First-principles data

wurtzite aluminum nitride, B_Al–V_Al complex, at the global minimum of its migration energy profile; PBEsol (remark: a rival form or path lies close; not checked against measurements); relaxation volume in charge state -3 with the Fermi level at the valence band maximum -3.9 Å³; V_rel (q = -3, E_F = CBM) -23.7 Å³